First-principles data

Mg2La2Pd [#139] by HSEsol => computed bandgap 0.00 eV
FeS [P4/nmm], -2% uniaxial strain along [100] by HSE06+D3(BJ) (remark: without LO-TO splitting) => highest Γ-point phonon frequency 466 cm-1
Sc2Ga2AlAs5 [I-4m2] by PBEsol => CBM effective mass 0.17 m₀
Sr2PtSe [P4/mmm] by MS2 (remark: doubtful: it includes the strain energy of another functional's geometry) => formation enthalpy -1.24 eV/atom
YNiAuZn [#160] by PBEsol => computed bandgap 0.00 eV
Mg3Zn2O5 [#166], 6 GPa by WC => volume 9.3 Å^3/atom
ScAgSe2 [#164], 3 GPa by PBEsol => cell length a 3.807 Å, lattice constant c 6.394 Å, volumetric mass density 6.430 g/cm^3, average nearest-neighbour interatomic distance 2.699 Å, min. Ag–1NN distance 2.757 Å, longest Ag bond length in the first coordination shell 2.757 Å [experiment: ScAgSe2 (orthorhombic, AgErSe2 type, P212121) at ambient pressure: density 5.33 g/cm³ (X-ray density)]
In5NP4 [#82] by HSE06 => computed E_g^dir 0.932 eV
La4NiIn3 [#25] by HSE06 => volume 30.4 Å^3/atom
AgPtCuAl [Pmmm] by SevenNet-l3i5 (machine-learned potential) => frequency of the lowest Γ-point optical mode (negative values denote imaginary frequencies) 79.92 cm-1
SrBaNI [#187] by TASK => CBM effective mass 0.68 m₀
MoTi3C4 [I4/mmm] by r2SCAN+SOC => formation enthalpy -0.84 eV/atom
ZnWN2 [P63/mmc] by MGGAC => CBM effective mass 0.48 m₀
CaCuAl [P-62m] by AM05 => density of states within about 0.2 eV of the Fermi energy 0.528 states/eV per atom
MgCd3Zn2O6 [#156] by r2SCAN => frequency of the lowest Γ-point optical mode (negative values denote imaginary frequencies) 27.84 cm-1, average lattice thermal conductivity at 300 K 8.054 W/m-K, lattice thermal conductivity perpendicular to the c axis at 300 K 10.41 W/m-K, mean phonon thermal conductivity κ_ph at 300 K, excluding phonon-isotope scattering 8.393 W/m-K
Ba6NaCd2In3 [Immm], +2% biaxial strain in the (010) plane by PET-OMAD-S (machine-learned potential) => ΔE vs. the undeformed cell 1.984 meV/atom, ⟨σ_∥⟩ (tension positive) 0.411 GPa
Al2S3 (aluminum sulfide) [#156], cell parameters taken from Al2Se3 by HLE17 => computed bandgap 2.83 eV [experiment: unstrained Al2S3 (wurtzite): band gap 4.1 eV (298 K)]
Pt3O8 [#148] by r2SCAN => frequency of the lowest Γ-point optical mode (negative values denote imaginary frequencies) 158.9 cm-1
Sc3InGaN5 [#160] by PET-OMAD-S (machine-learned potential) => stiffness matrix element C44 79.61 GPa, Poisson's ratio ν_H in the Hill approximation 0.286, longitudinal sound velocity v_l (polycrystalline) 7.477 km/s, isotropic aggregate V_S 4.094 km/s, elastic Debye temperature θ_D 609.7 K
CuAu-I-type PtMn, uniaxially strained by -1.6% along [001] by MVS (remark: doubtful: the run may have ended in a false, metastable or unconverged electronic or spin state) => density of states within about 0.4 eV of the Fermi energy 0.317 states/eV per atom, largest on-site spin moment 4.118 μ_B [experiment: unstrained PtMn (tetragonal, P4/mmm): ordered moment 4.3 μB (for Mn, 290 K)]
La2GaSe [#166] by PBEsol => formation enthalpy -1.19 eV/atom
MnFe2Co3 [P4/mmm], +2.4% biaxial strain in the (110) plane, other dimensions held by HISS => density of states within about 0.2 eV of the Fermi energy 0.242 states/eV per atom, spin polarization around the Fermi energy -24.09 %, largest on-site spin moment 3.965 μ_B, ΔE vs. the undeformed cell 11.98 meV/atom, ⟨σ_∥⟩ (tension positive) 6.568 GPa
GeSeTe [C2/m] by rev-vdW-DF2 => formation enthalpy -0.12 eV/atom
CdZn4O5 [#139] by HSE06 => computed E_g^dir 3.184 eV